First-principles data

Crystal, Space group, Case, Method, Remark, Surface energy [J/m²]
Ba2 In2 O5(001) surface, C2/m, t_film = 5.9 Å, HISS, doubtful: it includes the strain energy of another functional's geometry, 1.25
Co2 Ga1 Ge2(0001) surface, P-3m1, t_film = 18.9 Å, r²SCAN, -, 1.16
Al1 As3 B2(100) surface, I-4m2, t_film = 5.3 Å, rSCAN, doubtful: it includes the strain energy of another functional's geometry, 1.11
Ce1 Ru1 Sn1(001) surface, C2/m, t_film = 19.2 Å, r²SCAN+SOC, doubtful: it includes the strain energy of another functional's geometry, 1.22